DFT results

Crystal  Symmetry  Theory  Remark  Energy of mixing from SnGe2SiO8 and SnPb2SiO8 in the P2 structure [meV/atom]
PbSnGeSiO8  No. 3  LAK  doubtful: it includes the strain energy of another functional's geometry  56.80